Calculated properties

[MACE-MPA-0 (machine-learned potential)] Ga4Sb3P (P-43m): energy of mixing ΔE_mix (reference states: GaP and GaSb, both in space group F-43m) = 28.06 meV atom⁻¹